HSE06 + SOC gives mobile holes (h⁺) in ordered Mg0.25Zn0.75Se (space group P-43m) a peak relaxation-time-normalized power factor at 600 K with S at least 100 μV K⁻¹ in absolute value of 25 ×10¹⁰ W/(m K² s).

r2SCAN + SOC gives mobile holes (h⁺) in SrMgSn (space group Pnma) (remark: The undoped crystal's own electrons and holes change the coefficient by 10 μV/K or more up to 10¹⁹ per cm³ at 300 K, up to 10²⁰ at 600 K and up to 10²⁰ at 900 K, and the second set's often at heavier doping and lower temperature too. Those values, of which some even have their sign reversed, hang on the overlap, and on giving electrons and holes the same relaxation time. r2SCAN can close a real gap. HSE06 gives these bands no gap) a (S²σ/τ)_max at room temperature of 3.3 ×10¹⁰ W/(m K² s), a (S²σ/τ)_max at T = 600 K of 9.2 ×10¹⁰ W/(m K² s) and a (S²σ/τ)_max at T = 900 K of 18 ×10¹⁰ W/(m K² s).

r2SCAN + SOC gives mobile holes (h⁺) in Ba2CaSnS4 (space group P2/m) a peak relaxation-time-normalized power factor at room temperature with S at least 100 μV K⁻¹ in absolute value of 20 ×10¹⁰ W/(m K² s).

r2SCAN + SOC gives mobile holes (h⁺) in cubic Pb2MgWO6 a peak relaxation-time-normalized power factor at room temperature with S at least 100 μV K⁻¹ in absolute value of 9.8 ×10¹⁰ W/(m K² s).